First-principles data

When a Zn atom (bonded to 4 O; 3.46 Å from the defect) at an O vacancy (charge 0; the missing O was bonded to 2 Ga and 1 Zn; nearest metals Ga at 1.2 Å, Ga at 1.6 Å, Zn at 2.1 Å, Zn at 2.8 Å and Ga at 3.2 Å) in gallium zinc oxide (amorphous, 1 Ga per 1 Zn) is calculated with LAK on r2SCAN geometries (remark: such values missed their lab check; a learned potential made the glass), the QCC C_Q for Zn-67 is -28.5 MHz.

We ran HSE06 (partly with r2SCAN force constants) + T-matrix and Boltzmann transport on a substitutional S dopant in Si (neutral, defect concentration 1 × 10²⁰ cm⁻³) (remark: the same calculation in r2SCAN missed its lab check; rough, as its electronic state depends on the k-points; the force constants are rough) and found that its lattice thermal conductivity at 300 K with a boundary scattering length of 20 nm is 12.8 W/m·K, its lattice thermal conductivity at 300 K with a boundary scattering length of 100 nm is 22.2 W/m·K and its lattice thermal conductivity at 300 K with a boundary scattering length of 1000 nm is 30.9 W/m·K.

When intact adsorbed acetylacetone (enol) on pristine (101) facet of anatase TiO2 (coverage = 0.86/nm2) is calculated with r2SCAN on r2SCAN+rVV10 geometries, the change in the vacuum energy level from the adsorbate-free to the adsorbate-covered surface is -1.23 eV.

When gaseous BCl(OH2) (name: aquachloroboron) is calculated with G0W0@ωB97X-D3(BJ)//ωB97X-D3(BJ), the binding energy of occupied level 1, counted from the highest, with levels of like energy grouped is 10.6 eV, the binding energy of occupied level 2, counted from the highest, with levels of like energy grouped is 11.7 eV, the binding energy of occupied level 3, counted from the highest, with levels of like energy grouped is 13.9 eV, the binding energy of occupied level 4, counted from the highest, with levels of like energy grouped is 14.4 eV, the binding energy of occupied level 5, counted from the highest, with levels of like energy grouped is 17.9 eV and the binding energy of occupied level 6, counted from the highest, with levels of like energy grouped is 17.9 eV.